## Al5P3As2 (space group Cm), at p = 2 GPa
DFT-PBEsol results
remark: without LO-TO splitting
highest phonon wavenumber at q = 0 (without LO–TO splitting): 443 cm-1

## YZnNiSn2 (space group I-4m2), at the lattice parameters of YZnNiGe2
SevenNet-0 (machine-learned potential) results
remark: without LO-TO splitting
highest phonon wavenumber at q = 0 (without LO–TO splitting): 313 cm-1

## SnZrCl6 (space group R-3), ε = +1.6% along [0001], all other strain components zero
PET-MAD-S 1.6 (machine-learned potential) results
remark: without LO-TO splitting
highest phonon wavenumber at q = 0 (without LO–TO splitting): 322 cm-1

## KAu2 (space group Imma)
DFT-PBEsol results
remark: without LO-TO splitting
highest phonon wavenumber at q = 0 (without LO–TO splitting): 145 cm-1